Compound	Symmetry	System	Theory	Remark	Defect concentration n<sub>d</sub> that lowers κ<sub>L</sub> by 10% at 300 K [cm^-3]	Defect concentration n<sub>d</sub> that lowers κ<sub>L</sub> by 50% at 300 K [cm^-3]
AlAs (aluminum arsenide)	-	arsenic monovacancy (V_As), +3 charge state, excluding phonon scattering by free carriers	PBEsol (partly with r2SCAN force constants) + T-matrix and Boltzmann transport	the same calculation in r2SCAN missed its lab check on dopants that give free carriers; the defect's scattering is probably a little low; a lower structure may have been missed; this charge state may not be the stable one	2e+18	2.4e+19
Si (silicon)	-	As interstitial, +1 charge state, excluding phonon scattering by free carriers	PBEsol (partly with r2SCAN force constants) + T-matrix and Boltzmann transport	the same calculation in r2SCAN missed its lab check on dopants that give free carriers; from a small supercell, whose images affect the defect strongly	2.7e+18	5.7e+19
3C-silicon carbide	-	Cr substitutional on C, charge state +1, 3 unpaired electrons, off-site Cr resembling a vacancy-interstitial pair, free-carrier scattering neglected	PBEsol (partly with r2SCAN force constants) + T-matrix and Boltzmann transport	the same calculation in r2SCAN missed its lab check on dopants that give free carriers; the defect's scattering is probably a little low; leaves out scattering by the defect's spin or reorientation; may not be converged in the phonon mesh	2.3e+18	3e+19
BN (boron nitride)	F-43m, #216	O interstitial, charge state q = 0	PBEsol (partly with r2SCAN force constants) + T-matrix and Boltzmann transport	the same calculation in r2SCAN missed its lab check; from a small supercell, whose images affect the defect strongly	6.1e+18	9.3e+19
ZnO (zinc oxide)	-	oxygen monovacancy (V_O), q = +2, w/o free-carrier scattering, directional avg.	r2SCAN + T-matrix and Boltzmann transport	this method missed its lab check on dopants that give free carriers; the defect's scattering is probably a little low; a lower structure may have been missed; this charge state may not be the stable one	8.3e+18	1.5e+20
wurtzite AlN	P63mc	Sc on Al's site, neutral, averaged over directions	PBEsol (partly with r2SCAN force constants) + T-matrix and Boltzmann transport	the same calculation in r2SCAN missed its lab check	9.9e+18	1.7e+20
diamond (carbon)	-	Li interstitial, -1 charge state, excluding phonon scattering by free carriers	PBEsol (partly with r2SCAN force constants) + T-matrix and Boltzmann transport	the same calculation in r2SCAN missed its lab check on dopants that give free carriers; from a small supercell, whose images affect the defect strongly	2.9e+18	4.3e+19
beta-Si3N4	P63/m	Ga on Si's site, charge -1, no free-carrier scattering, averaged over directions	r2SCAN + T-matrix and Boltzmann transport	this method missed its lab check on dopants that give free carriers; the defect's scattering is probably a little low; this method makes the pure crystal's conductivity far too high; a defect's relative effect may be much too large	5e+18	7.8e+19